First-principles data

| Formula | Symmetry | Case | Functional | Remark | Result |
|---|---|---|---|---|---|
| Ag3NiCu2Sn2 | Amm2 | - | LDA | - | computed band gap Eg 0.00 eV |
| NiAs-type ScTe | P6_3/mmc | uniaxial strain ε = +3% along [11-20] | HSE | - | near-Fermi-level density of states (DOS, window half-width ≈ 0.2 eV) 0.521 states/eV per atom |
| Mo5Nb3 | P4/mmm | - | vdW-DF-cx | doubtful: it includes the strain energy of another functional's geometry | enthalpy of formation -0.12 eV per atom |
| Be2CdPbSe4 | I-4 | - | mBEEF | - | effective mass of electrons 0.39 m_0 |